DFT results

r2SCAN+rVV10 gives the etch step *AsH2 + *AsH → *As + AsH3(g) (AsH3 forming from AsH2 and a neighbouring AsH; once the site has reacted with 3 HBr) on clean GaAs(110) surface (1.35 nm² surface cell) a As-H distance at the transition state (a bond that the reaction forms) of 1.76 Å, an arsenic–hydrogen separation in the transition state for the bond that breaks of 1.85 Å, an arsenic–gallium separation in the transition state for the bond that breaks of 2.47 Å and a lower bound on the wavenumber of the unstable (imaginary) mode at the TS of 565 1/cm.
r²SCAN gives an O atom (bonded to 2 In and 1 Zn; 2.80 Å from the defect) at an O vacancy with one H 2.6 Å away (charge -1; as H on metal; the missing O was bonded to 2 In and 1 Zn; the metals nearest to the vacant site are Zn at 1.7 Å, In at 1.7 Å, In at 1.9 Å, In at 3.2 Å and Zn at 3.7 Å) in amorphous In-Zn-O with In:Zn = 1:2 (remark: such values missed their lab check; a learned potential made the glass; metals trap two of the electrons, and in HSE06 such forms are almost never as stable as charge +1) a ¹⁷O quadrupolar coupling constant C_Q of 5.72 MHz and an electric field gradient asymmetry parameter of 0.72.
HSE06 ΔSCF on r2SCAN geometries predicts that Ti_Si-v_N in beta-silicon nitride (charge +3, on the N site with 3 Si at 1.73 Å, atom: Si with 3 N at 1.66 Å, 2.4 Å from the defect) (remark: such values missed their lab check; the frozen core may make Si's shifts 10 to 20% too large) has a Si 2p core-level shift relative to the perfect crystal of 2.20 eV.
rev-vdW-DF2 gives the ring species CH(SiH2)CHCHCHCH adsorbed on HfSi(210) with Si as the outermost layer (b axis shortest, a axis longest) (remark: this method missed its lab check) an E_form (ref. SiH4(g), CH4(g), H2(g)) of 4.39 eV.
HSE06 predicts that Hg_Si in alpha-quartz silica (P3221, no. 154) (charge +1, spin 3/2, about C1 symmetry, nucleus: O with 1 Si at 1.67 Å, with the most spin, mean of 2 alike) (remark: a lower, rearranged state exists; the ground state is unsure) has a Fermi contact hyperfine coupling a_iso of ¹⁷O of -14.4 MHz, a ¹⁷O dipolar hyperfine coupling T (A∥ = a_iso + 2T) of -43.5 MHz, a ¹⁷O quadrupolar coupling constant CQ of -15.2 MHz, an asymmetry parameter η of 0.49, a net spin within the atom's Voronoi cell of 0.899 electrons and an atomic s spin population ρs (PAW sphere) of 0.012 electrons.
PBEsol on r2SCAN geometries predicts that an extra La atom in amorphous Na2Si2O5 (charge +3, mean over cells) (remark: not checked against measurements; a learned potential made the glass; a saddle is unconfirmed; a lower path may be missing) has an Em (10 Å, from lowest-energy site) of 3.14 eV.
LAK on r2SCAN geometries predicts that a Ga atom (bonded to 5 O; 3.45 Å from the defect) at an O vacancy holding two H (charge +2; as one H on metal and a hydroxyl; the missing O was bonded to 3 In and 1 Ga; nearest metals In at 2.1 Å, In at 2.2 Å, Ga at 2.4 Å, In at 2.4 Å and Ga at 3.7 Å) in amorphous 3:2:1 indium-gallium-zinc oxide (remark: such values missed their lab check; a learned potential made the glass) has a quadrupole interaction constant C_Q of the ⁷¹Ga nucleus of -30.1 MHz.
r²SCAN predicts that the V_C–Cl complex in ditungsten carbide (W2C) (P-31m, no. 162) (minimum-energy C position, Cl coordination: 6 W + 7 C) (remark: rough, from a coarse k-mesh) has a V_rel of 11.2 Å³.
LAK on r2SCAN geometries predicts that a Ga atom (bonded to 4 O; 3.09 Å from the defect) at interstitial H (charge +1; as a hydroxyl; nearest metals Ga at 2.3 Å, Zn at 2.5 Å, Zn at 2.5 Å, Ga at 2.9 Å and Ga at 3.1 Å) in amorphous Ga-Zn-O with Ga:Zn = 2:1 (remark: such values missed their lab check; a learned potential made the glass) has a quadrupole interaction constant C_Q of the ⁷¹Ga nucleus of 18.7 MHz.
r²SCAN predicts that Cr_La in hexagonal lanthanum oxide (P-3m1, no. 164) (total spin moment of 0 μB in the +3 charge state and 1 μB in the +2 charge state) (remark: the host also self-traps holes; such energies were too low in their lab check) has an E_opt (vertical), hole photoionization to the valence band from charge +3 of 1.76 eV.
HSE06 on r2SCAN geometries gives rutile GeO2 (P42/mnm) with Nb on 4.17% of the Ge sites (1.5×10²¹ cm⁻³) (periodic array of neutral dopants, at the undoped r2SCAN lattice, no spin-orbit coupling) (remark: not checked against measurements) a mean energy of the 2nd-lowest spin-minority Nb d-like level in the CB above the VB edge of 6.06 eV, a bottom of the second-lowest minority-spin Nb d level in the conduction band above the valence band edge of 6.03 eV, an E_max of the second-lowest minority-spin Nb d level in the CB, referenced to the valence band maximum of 6.10 eV, an electron occupancy of the next-to-lowest minority-spin Nb d level lying in the conduction band of 0.0 % and a Nb site share of the second-lowest spin-minority Nb d resonance in the conduction band of 75 %.
PBE0-D3(BJ)//ωB97X-D3(BJ) predicts that the gas-phase dissociative ionization e⁻ + MnCp(CO)2(CNMe) → Mn(CO)2(CNMe)⁺ + Cp + 2 e⁻ (CNMe: methyl isocyanide) (remark: the double hybrid and the other functionals disagree) has a 0 K thermochemical threshold energy of 9.88 eV.
HSE06 ΔSCF on r2SCAN geometries predicts that an O atom (neighbours Zn at 1.89 Å (which has 4 O), Zn at 1.91 Å (4 O), Ga at 2.15 Å (4 O), In at 2.44 Å (4 O); 3.12 Å from the defect) at an O vacancy holding one H (charge -1; as H on metal; the missing O was bonded to 1 In, 1 Ga and 2 Zn; nearest metals Zn at 1.9 Å, Zn at 2.0 Å, Ga at 2.0 Å, In at 2.2 Å and Zn at 2.8 Å) in amorphous 1:3:6 indium-gallium-zinc oxide (remark: not checked against measurements; a learned potential made the glass; it may ionize in a larger cell; metals trap two of the electrons, and in HSE06 such forms are almost never as stable as charge +1; without the cell's charged background, about 0.2 eV higher per unit of positive charge) has a core-electron binding energy shift ΔCEBE of O 1s from the O mean in the defect-free film of -1.39 eV.
optB86b-vdW on r2SCAN geometries predicts that In_Al in Ru2Al3 (I4/mmm, no. 139) (lowest of the nonequivalent sites, elemental-reference or zero-vacancy-energy bounds for the rich limits, equilibrium with other compounds disregarded) (remark: not checked against measurements) has a heat of solution of bulk indium at the Ru-rich limit of 0.53 eV and a heat of solution of bulk indium at the Al-rich limit of 1.65 eV.
PBE0-D3(BJ) on r2SCAN+rVV10 geometries predicts that the reaction Hf-N + H2 → Hf-H + H-N of one molecule with one Hf-N bond in vitreous Hf2Si2O5N2 (cleavage of one 2.01 Å bond chosen for a low-lying transition state, between an attacked Hf bonded to 3 O and 2 N and a leaving N bonded to 4 Hf at 96°, 103° and 151° to the cleaved bond) (remark: a learned potential made the glass) has a computed band gap Eg at Γ of the pristine host (no molecule present) of 4.85 eV and a computed Γ-point electronic gap of the cell in the initial state (molecule in place, not yet reacted) of 4.87 eV.
PBE0-D3(BJ)/SMD//B3LYP-D4 predicts that the aqueous cleavage of the Si-Sb bond of SiH2(OH)-SbH2 (a cluster model of antimony-doped silicon) by acid hydrolysis with H3O⁺ (extra explicit waters: 3, etchant: 1 M, mechanism: associative) (remark: this method missed its lab check; no saddle was found, so a constrained structure stands in for it; probably too high, as the hydronium must stay beside the bond) has a G_rel(TS2) at 25 °C (Si–O bond making, isolated reactants = 0) of 104.9 kJ/mol.